First-principles data

SG4 run on HfSnO3 (R3m) finished: volume = 14.0 Å³/atom
r²SCAN run on SnCdAg2Se2S2 (Pm) finished: formation energy = -0.38 eV/atom
OFR2 run on Mg2NiO3 (Immm), -1% uniaxial strain along [100] finished: volume = 9.0 Å³/atom
MS2 run on L12-ordered AgCu3 finished: density of states within about 0.2 eV of the Fermi level = 0.303 states/eV per atom
r²SCAN run on Al4Cu2Ru (I4/mmm) finished: density of states within about 0.2 eV of the Fermi level = 0.445 states/eV per atom
GGA-PBEsol run on PdCoMn4Ti6 (I4/mmm) finished: computed band gap = 0.00 eV
PET-OMAD-S (machine-learned potential) run on BiYLi2Te4 (P2/m) finished: formation energy = -0.91 eV/atom
HSE run on GaAgPt2 (P4/mmm) finished: formation energy = -0.53 eV/atom
HSEsol run on CuAuIn4 (P4/mmm) finished: computed band gap = 0.00 eV
GGA-PBEsol run on Mg2C3 (C2/m), +1.5% biaxial strain in the (100) plane (remark: without LO-TO splitting) finished: highest zone-center phonon = 1714 cm-1
r2SCAN+rVV10 run on Re2MoS3Se2Te (Cm) (remark: doubtful: the gap is so narrow that the bands may be inverted) finished: hole mass (harmonic mean over directions) = 1.402 m_e
MN15-L run on NiMnCo2B2 (Fmm2) (remark: doubtful) finished: density of states within about 0.2 eV of the Fermi level = 0.786 states/eV per atom, spin polarisation near the Fermi level = 38.58 %, largest spin moment on one atom = 3.757 μB